Computed values

[HSE06@PBE] Hf2SnSiO8 (I-4m2), -2% biaxial strain in the (100) plane: calculated band gap = 5.33 eV
[LAK] TaSi₃C₂Ge₂ (Pm): calculated band gap = 0.00 eV
[PBE0@PBE] ordered Mg₀.₂₅Cd₀.₅Zn₀.₂₅Te (Pm), at a pressure of 1.5 GPa: calculated band gap = 2.58 eV
[PBEsol] Zr5SiN8 (R-3m): calculated band gap = 0.63 eV
[LDA] AuNiSn₂ (P3̄1m): calculated band gap = 0.00 eV
[revPBE] GeSi₂O₆ (C222), +3% axial strain in the [010] direction: calculated band gap = 4.70 eV
[GW (G0W0@PBE)] ordered Si₀.₅Ge₀.₅ (Pmma), +5.4% shear deformation between [010] and [100]: calculated band gap = 0.48 eV; vs experiment: Si0.5Ge0.5 (alloy, amorphous): optical gap 1.45 eV (film, hydrogenated a-Si,Ge:H, about 50 at.% Ge, glow discharge, Tauc plot)
[HSE06@PBE] Zn₃Bi₂S₂Cl₈ (C2/m): calculated band gap = 3.71 eV
[PBE0@PBE] InBAl2As4 (Pm): calculated band gap = 1.84 eV
[HSE06] BiGaSe2Te, sheet, on the lattice of BiSbSe2Te: calculated band gap = 0.00 eV
[LAK] RuSb4 (P21/c): calculated band gap = 0.00 eV
[PBE] wurtzite gallium mononitride (P6₃mc), under biaxial strain of +1% in the (0001) plane: calculated band gap = 1.61 eV; vs experiment: unstrained GaN (wurtzite, P63mc): band gap 3.39 eV (298 K)
[r2SCAN+D3(BJ)] Sn₅ZnO₆ (Pmm2), -2% axial strain in the [010] direction: calculated band gap = 0.17 eV
[PBE] KLaSn2O6 (Amm2), +2% biaxial strain in the (010) plane: calculated band gap = 0.86 eV
[PBE+D3(BJ)] AuSbCl₂I₂ (P3m1): calculated band gap = 0.00 eV
[HSE03] Au₂NaClBr₂ (P3m1), at a pressure of 1 GPa: calculated band gap = 0.85 eV
[PBEsol] Sr2AlFeO6 (P4/mmm): calculated band gap = 0.00 eV
[PBE0@PBE] MgCdHF3 (Cmcm): calculated band gap = 6.65 eV
[PBEsol] LiFe₆Ge₃Si (R3m), -3.6% axial strain in the [0001] direction: calculated band gap = 0.00 eV
[rSCAN] Ag₃As (trisilver arsenide) (Pmm2): calculated band gap = 0.00 eV
[HSE06@PBE] Cs₃LuH₃Br₃ (R3m), at a pressure of 1 GPa: calculated band gap = 4.91 eV
[SCAN] ordered Si₂.₅Ge₀.₅C₂ (Imm2), -3% axial strain in the [010] direction: calculated band gap = 0.00 eV
[HSE06] LiCdBi (F-43m): calculated band gap = 0.00 eV
[PBEsol+D3(BJ)] KLaO₂ (R3̄m), under biaxial strain of +3.6% in the (101̄0) plane: calculated band gap = 3.61 eV
[PBE] NaAlTe₂ (I4/mcm): calculated band gap = 1.22 eV
[LDA] CuAu-ordered GaAlAs2 (P-4m2): calculated band gap = 1.05 eV
[LDA] scheelite-type thorium orthogermanate, under biaxial strain of +1.5% in the (001) plane: calculated band gap = 3.83 eV
[PBE+D3(BJ)] HfCl₄ (hafnium(IV) chloride) (P2/c), uniaxial strain ∥ [001]: +1%, transverse dimensions constant: calculated band gap = 3.87 eV
[HSE06@PBE] ZnSiO₃ (zinc metasilicate) (R32), under biaxial strain of +1% in the (0001) plane: calculated band gap = 5.09 eV
[B3LYP] ordered Zr₀.₅Ti₀.₅NI (Pmm2): calculated band gap = 1.69 eV
[HSE03] CeSnO₄ (C2/c): calculated band gap = 3.31 eV
[HSE06] Li₄NbAu₃O₈ (C2/m): calculated band gap = 0.00 eV